Task: estimate the GW (G0W0 from r²SCAN) result for V2O5 (P4/nmm).
Answer: calculated electronic band gap 2.8 eV
In experiments on V2O5 (Pmmn), the band gap is 2.17 eV (n-type, bulk oxide).

Task: estimate the DD-r²SCANH with spin-orbit coupling result for BeGaNS (P3m1).
Answer: calculated electronic band gap 2.1 eV

Task: estimate the DD-RSH-CAM with spin-orbit coupling result for K3NaTa4O12 (R3m).
Answer: calculated electronic band gap 4.6 eV

Task: estimate the DFT-r2SCAN result for Cu.
Answer: calculated electronic band gap 0.0 eV
As measured, it has a band gap of 0 eV (a metal, no gap).